formula & space group & case & theory & remark & mean atomic volume [Å³/atom] \\
\hline
orthorhombic MnPd$_{11}$ & Immm & biaxial ε$_{∥}$ = +0.8%, (001) plane & PET-OMat-S (machine-learned potential) & not the ground state & 15.3 \\
SrLa2SnO6 & R3 & - & MACE-MPA-0 (machine-learned potential) & - & 16.3 \\